DFT results

Compound  Case  Method  Remark  Result
the reaction CH3C(C)CHC(CH3)CH2O* → CH3C(C)CHC(CH3)CHO* + H* on Ru(10-11)  -  optB88-vdW//rev-vdW-DF2  not checked against measurements  ΔE of reaction with adsorbates at infinite separation -0.67 eV
amorphous phase of SiO₂  reaction Si-O + HBr → Si-Br + H-O of one molecule with one Si-O bond, single typical site: bond length 1.6 Å, Si under attack with 4 O neighbors, departing O with 2 Si neighbors and a bond angle of 165°  PBE0-D3(BJ) on r2SCAN+rVV10 geometries  the same calculation in r2SCAN+rVV10 missed its lab check on reaction energies; a learned potential made the glass; the attacked bond doesn't fully break  E(product) − E(empty glass) − E(free molecule) 1.16 eV
Ge-terminated Si(001)-(2×1), clean apart from the reaction site, with Ge as the top atomic layer  reaction GaCH3* → Ga* + CH3* (decomposition of an adsorbed fragment; the group's CH3 moves to a surface Ge atom that is two bonds from its site) bridging the two atoms of one dimer (Ge and Ge), periodic surface cell, 2.36 nm²  r2SCAN+rVV10  not checked against measurements; the initial surface has a lower form; the surface rearranged as it relaxed  energy change of the reaction -0.95 eV
the reaction CF3CO* → CF2CO* + F* on Ir(211)  -  rev-vdW-DF2  not checked against measurements  ΔE of reaction with adsorbates at infinite separation -0.20 eV
reaction Al(C2H5)(EtCp)* → Al(C2H5)* + (EtCp)* on Al/Ni-terminated NiAl(110)  -  RPBE//rev-vdW-DF2  this method puts whole depositions too far uphill  ΔE of reaction with adsorbates at infinite separation 0.08 eV
loss of a C atom from CH₃C* to the Al/Co-terminated CoAl(110) surface, leaving CH₃* + C*  -  optB88-vdW//rev-vdW-DF2  not checked against measurements  ΔE of reaction with adsorbates at infinite separation 0.70 eV
Si(100)-(2×1) with Cl-Si-Si-Cl surface dimers (one Cl per dimer atom)  reaction Cl* + AsH3 → AsH2* + HCl, simulation cell cross-section 1.18 nm²  ωB97M-V//r2SCAN+rVV10  not checked against measurements  ΔE, separated reactants → separated products 0.30 eV
ligand dissociation step NiO(Me-amd)(ad) → NiO(ad) + Me-amd(ad) on nickel (111)  Me-amd: N,N'-dimethylacetamidinate  optB88-vdW//rev-vdW-DF2  this method puts whole depositions too far uphill  ΔE of reaction with adsorbates at infinite separation 0.59 eV
amorphous phase of HfSiO₄  reaction Hf-O + H2O → Hf-OH + H-O of one molecule with one Hf-O bond, at one representative 2.24 Å Hf–O bond, attacked Hf coordinated by 6 O, leaving O by 1 Si and 2 Hf at 104° and 127° to that bond  rev-vdW-DF2 on r2SCAN+rVV10 geometries  the same calculation in r2SCAN+rVV10 missed its lab check on reaction energies; a learned potential made the glass; other bonds change too; the search is unsure in glasses with a metal; the attacked bond doesn't fully break  E(product) − E(empty glass) − E(free molecule) -0.06 eV
CH₃NCH* dissociation to CH₃N* + CH* on Si-terminated TiSi₂ (C54) (111)  -  rev-vdW-DF2  not checked against measurements  ΔE of reaction with adsorbates at infinite separation -0.40 eV
β-Si3N4(0001) with 6.0 NH2 and 6.0 NH per nm²  etch step (*N)2(*NH)SiBr + HF(g) → (*N)2SiBrF···*NH2 (HF adding across the Si-N back bond (to *NH)), 1.50 nm² cell  r2SCAN+rVV10  not checked against measurements; other bonds change too; the product isn't quite the equation's  product energy minus the sum of the isolated reactant energies -0.95 eV
the reaction Co(CO)3(NO)* → Co(CO)3* + NO* on Co(0001)  -  optB88-vdW//rev-vdW-DF2  this method puts whole depositions too far uphill; a ligand is bound by another atom than usual  ΔE of reaction with adsorbates at infinite separation -0.20 eV
the reaction CH2NH2* → CH2NH* + H* on Mo(321)  -  r2SCAN+rVV10//rev-vdW-DF2  not checked against measurements  ΔE of reaction with adsorbates at infinite separation -0.87 eV
dissociation of adsorbed CH₂N into adsorbed HCN and H on the Al/Ir-terminated IrAl(110) surface  -  rev-vdW-DF2  not checked against measurements  ΔE of reaction with adsorbates at infinite separation 0.30 eV
Br loss from adsorbed MoO₂(NH)Br₂ to give MoO₂(NH)Br* and Br* on β-Mo₂N(001) with Mo/N termination  -  optB88-vdW//rev-vdW-DF2  this method puts whole depositions too far uphill; the program warned about an electronic state  ΔE of reaction with adsorbates at infinite separation -1.34 eV
the reaction CCCHO* → CCCO* + H* on Cu(111)  -  optB88-vdW//rev-vdW-DF2  not checked against measurements  ΔE of reaction with adsorbates at infinite separation 0.29 eV